Computed values

PuNaO₃ (Pnma, orthorhombic); r2SCAN+U; theoretical band gap: 0.89 eV